Calculated properties

cubic Cu3Pt [Pm-3m], slip by 1/2[110] on the (001) plane, interlayer distance across the slip plane: 1.84 Å / LDA on r2SCAN geometries (remark: not checked against measurements) / unstable stacking fault energy (relaxed only along the normal) 959 mJ/m² / fault energy after the whole slip (relaxed only along the normal) -15.6 mJ/m²
extra Li atom in organosilicate glass (SiCOH), CH2 bridge fraction 25%, charge state +1, averaged over cells / r²SCAN (remark: not checked against measurements; the glass is a bond-switching model) / barrier to migrate 10 Å from its lowest site 0.67 eV
CH3CH + O → CH3C + OH reaction with all species adsorbed on Ru(10-11) / harmonic transition-state theory on optB88-vdW//rev-vdW-DF2 (remark: the same calculation in rev-vdW-DF2 missed its lab check on barriers) / log10 of the forward rate constant in s⁻¹ (200 °C, per site at unit coverages) 4.2 / log10 of the forward rate constant in s⁻¹ (300 °C, per site at unit coverages) 5.9 / log10 of the forward rate constant in s⁻¹ (400 °C, per site at unit coverages) 7.1 / log10 of the backward rate constant in s⁻¹ (300 °C, per site at unit coverages) 2.8
wurtzite AlN co-doped with Ca (16.7% of cation sites) and Sn (16.7% of cation sites), fully relaxed, single Al32Ca8Sn8N48 SQS / LDA (remark: the same calculation in r2SCAN+rVV10 missed its lab check) / optical permittivity perpendicular to c 5.34 / optical permittivity along c 5.55
stepped silicon (001)-(2×1) surface, rebonded SB edge structure, all other surface sites capped by Cl, reaction CH3* + H* → CH4(g) (recombinative desorption) at two neighbouring rebonded atoms at a step's foot (Ge-CH3 and Ge-H), A = 4.73 nm² per surface cell / r2SCAN+rVV10 (remark: not checked against measurements; a state with two lone dangling bonds may have a lower, spin-polarized form) / reaction energy (to the separated products) 1.42 eV / reaction energy (to the adsorbed products, before desorption) 1.29 eV / desorption energy of the gaseous product 0.13 eV
rock salt-type AlN:La (4.17% of cations), fully relaxed, single Al46La2N48 SQS / LDA (remark: not checked against measurements) / lattice constant a 4.089 Å
a-InGaZnO4, Ga atom (bonded to 5 O; 3.44 Å from the defect) at interstitial H (charge -1; as a hydroxyl; nearest metals Zn at 2.6 Å, Zn at 2.7 Å, In at 2.7 Å, In at 2.9 Å and Zn at 3.4 Å) / r²SCAN (remark: such values missed their lab check; a learned potential made the glass; it may ionize in a larger cell; metals trap two of the electrons, and in HSE06 such forms are almost never as stable as charge +1) / quadrupole coupling C_Q of ⁷¹Ga 18.5 MHz / field-gradient asymmetry η 0.74
wurtzite AlN co-doped with In (8.33% of cation sites) and La (8.33% of cation sites), fully relaxed, single Al40In4La4N48 SQS / HSE06 (remark: the same calculation in r2SCAN+rVV10 missed its lab check) / electromechanical coupling kt² 6.1 %